1. triclinic TaCuO3F [P-1]: DFT-r2SCAN C24 17.4 GPa, C25 -1.8 GPa, C26 -61.1 GPa, C34 44.2 GPa, C35 31.5 GPa, C36 -24.3 GPa
2. monoclinic TbHP4O12 [P2_1/c]: DFT-r2SCAN shear modulus μ 29.9 GPa, Young's modulus (Y) 70.8 GPa, Poisson's ratio ν 0.18, ρ 3.41 g/cm3, bulk modulus 35.6 GPa, universal anisotropic index 0.51
3. tetragonal Fe2Ba3O6 [I4/mmm]: r²SCAN+U energy separation to the next valence band of the same spin 0.00 eV
4. HfCuAs2 [P4/nmm]: DFT-r2SCAN volume per atom 16.7 A^3/atom
5. trigonal UAgBr6 [P-31m]: r²SCAN+rVV10 nearest-neighbour U–Br distance 2.70 angstrom, nearest-neighbour Ag–Br distance 2.84 angstrom
6. orthorhombic LiB6C [Amm2]: DFT-r2SCAN C11 597 GPa, C12 15.6 GPa, C13 73.5 GPa, C22 388 GPa, C23 60.7 GPa, C33 588 GPa
7. monoclinic Ga3Zn2Ba4 [C2/m]: DFT-r2SCAN nearest-neighbour Zn–Ga distance 2.62 angstrom, nearest-neighbour Ga–Ga distance 2.64 angstrom, nearest-neighbour Ba–Zn distance 3.42 angstrom
8. tetragonal CoMn3As2 [P-4m2]: DFT-r2SCAN number of electrons in occupied 4p states per As atom 4.2, centroid of the occupied As 4p PDOS (EF = 0) -4.70 eV
9. PbSe2O5 [P21/c]: r²SCAN shifted to the HSE06 gap direct absorption edge (α = 1 μm⁻¹) 4.59 eV, theoretical energy difference ΔE (absorption onset minus band gap) 0.05 eV, direct absorption edge (α = 10 μm⁻¹) 4.72 eV, direct absorption coefficient at 589 nm 0.00 per μm, ideal solar cell efficiency η (thickness L = 0.5 μm, direct absorption) 0.0 %
10. rhombohedral BaSc2O7B2 [R32]: DFT-r2SCAN K/G 4.53, longitudinal wave velocity 5.78 km s⁻¹, speed of sound (transverse waves) 2.39 km s⁻¹, vm 2.70 km s⁻¹, T_Debye 308 K, minimum phonon thermal conductivity 0.86 W/m·K
11. Na3U2VS6 [C2/m]: DFT-r2SCAN nearest-neighbour V–S distance 2.61 angstrom, nearest-neighbour U–S distance 2.75 angstrom, nearest-neighbour Na–S distance 2.86 angstrom
12. tetragonal BiAu3Mg2 [P4/mmm]: DFT-r2SCAN absolute value of eQV_zz/h at the bismuth nucleus 114 MHz, highest NQR transition frequency for Bi 18.9 MHz
13. orthorhombic Sn5Cu2Ca5 [Immm]: DFT-r2SCAN (remark: metallic, and in good metals electrons carry most of the heat) K/G 1.68, longitudinal wave velocity 4.22 km s⁻¹, speed of sound (transverse waves) 2.43 km s⁻¹, vm 2.69 km s⁻¹, T_Debye 272 K, minimum phonon thermal conductivity 0.58 W/m·K
14. monoclinic Sn2Ga5In2 [C2/m]: DFT-r2SCAN density of electronic states at εF 0.39 per eV per atom
15. Sr2CeInS5 [Cmc21]: r²SCAN+rVV10 average electron effective mass 0.43 mₑ
16. rhombohedral MoTi4C5 [R-3m]: DFT-r2SCAN ħω_p 3.73 eV, r.m.s. Fermi speed 5.14 ×10⁵ m/s, ρλ 19.4 ×10⁻¹⁶ Ω m², minimum plasma frequency 3.46 eV, maximum plasma frequency 3.86 eV, ρλ product along the best axis 17.7 ×10⁻¹⁶ Ω m²